First-principles data

fluorinated anatase TiO2(101), with 5.2 terminal F and 5.2 bridging F per nm², band of the Ti-F stretch of F bonded to Ti (one mode per cell), 1.2 nm² cell
functional: rev-vdW-DF2
remark: not checked against measurements
infrared intensity per cell for polarization perpendicular to the surface: 390 km/mol

clean Si(111)-2×2 with adatoms, reaction H2O(g) → OH* + H* (dissociative adsorption; OH goes to the Si adatom and H to the Si rest atom) at an adatom and the nearest rest atom (bare Si and bare Si), 1.54 nm² supercell
functional: transition-state theory on r2SCAN+rVV10
remark: this method missed its lab check on barriers
log_10 r for barrier crossing from the gas phase (r in s⁻¹ per unoccupied site, p = 1 Torr, T = 400 °C): 3.9
log_10 r for barrier crossing from the gas phase (r in s⁻¹ per unoccupied site, p = 1 Torr, T = 600 °C): 3.5
log_10 r for barrier crossing from the gas phase (r in s⁻¹ per unoccupied site, p = 1 Torr, T = 800 °C): 3.4
log_10 r for barrier crossing from the gas phase (r in s⁻¹ per unoccupied site, p = 1 Torr, T = 1000 °C): 3.3
lg(k/s⁻¹) for passage over the barrier from the adsorbed state at 400 °C: 11.0
lg(k/s⁻¹) for passage over the barrier from the adsorbed state at 600 °C: 11.1